Simulation summary

According to HSE06+D3, ThOsSe2S (space group Pnma) has a V/N of 19.8 Å^3/atom.